Calculated properties

wurtzite ZnO [P63mc], Tc on Zn's site, charge +3, spin 1, about C3v symmetry, nucleus: Zn with 4 O at 1.90 to 2.24 Å, 3.11 Å from the atom with the most spin, mean of 3 alike
functional: PBEsol on HSE06 geometries
zinc-67 nuclear quadrupole coupling constant (NQCC): 44.4 MHz
net spin within the atom's Voronoi cell: 0.013 electrons